At the PBEsol on r2SCAN geometries level, an Cr atom inserted into amorphous Si3N4 (charge state 0, averaged over cells) (remark: not checked against measurements; a learned potential made the glass; the guest binds to a flaw of the glass in some cells; the glass settles at the lowest site, which raises the barrier; a lower path may be missing) shows an Em for migration 10 Å away from the lowest-energy site of 3.60 eV.

At the HSE06 on r2SCAN geometries level, an extra Co atom in amorphous Ge2As3Se5 (charge 0, mean over cells) (remark: not checked against measurements; a learned potential made the glass; the guest binds to a flaw of the glass in some cells; charge or spin leaves the guest in some cells; an electronic state is unsure; a lower path may be missing) shows an Em for migration 10 Å away from the lowest-energy site of 1.05 eV.